Formula	Space group	Functional	Result
TiP2S8	P-4n2	r2SCAN + SOC	spin splitting of the valence band 2 meV; CB spin splitting 0.00 meV
hexagonal Al3C6Zr4	P63/mmc, No. 194	r²SCAN	spectral position of the reflectivity minimum 730 nm; R at the reflectance dip 25 %
Na2PbUBr8	P2/m	r2SCAN+U shifted to the HSE06 gap	long-wavelength index of refraction 1.87; optical dielectric constant 3.48; refractive index n (λ = 589 nm) 1.93; birefringence Δn at long wavelengths 0.101; Δn(589 nm) 0.124; absorption threshold for vertical transitions at α = 1 μm⁻¹ 2.92 eV
trigonal Hf2Ni12Si7	P-3, No. 147	r²SCAN	compression modulus 198 GPa
orthorhombic tin monoxide (SnO)	Pca21, No. 29	r2SCAN + SOC	spin splitting of the valence band 15 meV; CB spin splitting 66 meV
trigonal Bi2La3Se	P-3m1, No. 164	r2SCAN+rVV10	DOS(EF) (with SOC) 0.37 per eV per atom
La4AgSnO	Cmcm	r²SCAN	CIELAB lightness L* 73; redness (a*) 1; b* 3; CIELAB chroma C* 4
tetragonal Au3Ca2Ga4Ir	P-4m2, No. 115	r²SCAN	⟨V_Bader⟩(Ca) 13.8 Å³; ⟨V_Bader⟩(Ir) 23.7 Å³; ⟨V_Bader⟩(Au) 26.1 Å³; ⟨V_Bader⟩(Ga) 15.9 Å³